Simulation summary

Q: What does r²SCAN give for Na2Mg(CO3)2 [R-3]?
A: The rms vibrational amplitude of sodium in the c direction at 298 K is 0.133 Å, the 298 K rms displacement ⟨u_⊥c²⟩^(1/2) of sodium atoms is 0.112 Å, the rms vibrational amplitude of magnesium in the c direction at 298 K is 0.087 Å, the 298 K rms displacement ⟨u_⊥c²⟩^(1/2) of magnesium atoms is 0.081 Å, the rms vibrational amplitude of carbon in the c direction at 298 K is 0.088 Å and the 298 K rms displacement ⟨u_⊥c²⟩^(1/2) of carbon atoms is 0.079 Å.

Task: estimate the r²SCAN result for tetragonal YRu4Sn6 intermetallic [I-42m].
Answer: rms vibrational amplitude of yttrium in the c direction at 298 K 0.116 Å, 298 K rms displacement ⟨u_⊥c²⟩^(1/2) of yttrium atoms 0.117 Å, rms vibrational amplitude of ruthenium in the c direction at 298 K 0.063 Å, 298 K rms displacement ⟨u_⊥c²⟩^(1/2) of ruthenium atoms 0.070 Å, rms vibrational amplitude of tin in the c direction at 298 K 0.079 Å and 298 K rms displacement ⟨u_⊥c²⟩^(1/2) of tin atoms 0.082 Å

Task: estimate the r²SCAN result for monoclinic K3NpO4(O2) [P21/c].
Answer: √⟨u_a²⟩ of O at 298 K 0.136 Å, b-axis RMS displacement of O at 298 K 0.132 Å and rms vibrational amplitude of oxygen in the c direction at 298 K 0.123 Å

Task: estimate the r²SCAN result for triclinic KSmHP3O10 [P-1].
Answer: √⟨u_a²⟩ of K at 298 K 0.137 Å, b-axis RMS displacement of K at 298 K 0.225 Å, rms vibrational amplitude of potassium in the c direction at 298 K 0.147 Å, √⟨u_a²⟩ of Sm at 298 K 0.069 Å, b-axis RMS displacement of Sm at 298 K 0.081 Å and rms vibrational amplitude of samarium in the c direction at 298 K 0.084 Å

Q: What does r2SCAN+U give for tetragonal calcium magnesium cobalt oxide CaMg14CoO16 [P4/mmm]?
A: The rms vibrational amplitude of oxygen in the c direction at 298 K is 0.066 Å and the 298 K rms displacement ⟨u_⊥c²⟩^(1/2) of oxygen atoms is 0.065 Å.

Q: What does r2SCAN+rVV10 give for AlC4N2H4Br3 [C2/c]?
A: The √⟨u_a²⟩ of Br at 298 K is 0.179 Å, the b-axis RMS displacement of Br at 298 K is 0.175 Å and the rms vibrational amplitude of bromine in the c direction at 298 K is 0.167 Å.

Q: What does r²SCAN give for banalsite (Na2BaAl4Si4O16) [Iba2]?
A: The √⟨u_a²⟩ of O at 298 K is 0.099 Å, the b-axis RMS displacement of O at 298 K is 0.095 Å and the rms vibrational amplitude of oxygen in the c direction at 298 K is 0.097 Å.

Task: estimate the r²SCAN result for orthorhombic Na2B2S5 [Pnma].
Answer: √⟨u_a²⟩ of S at 298 K 0.148 Å, b-axis RMS displacement of S at 298 K 0.198 Å and rms vibrational amplitude of sulfur in the c direction at 298 K 0.151 Å